Calculated properties

Task: estimate the PET-OMat-S (machine-learned potential) result for MgNb2Ir2 (space group P4/mbm).
Answer: lowest Γ-point phonon frequency excluding acoustic modes (imaginary reported as negative) 57.38 1/cm

Task: estimate the DFT (r2SCAN) result for the (101̄0) surface plane of hexagonal VNi₃ (space group P6₃/mmc, No. 194) (t_film = 8.5 Å).
Answer: WF 4.82 eV

Q: What does PET-MAD-S 1.6 (machine-learned potential) give for monoclinic Ti₈C₆SbAs (space group P2/m, No. 10)?
A: The polycrystalline transverse sound velocity is 4.504 km/s and the θ_D from the mean sound velocity is 646.9 K.

Task: estimate the HISS+SOC result for MgCdHg2Te4 (space group R3m).
Answer: theoretical maximum gap around the Fermi energy 0.740 eV and theoretical HOMO-LUMO gap 0.740 eV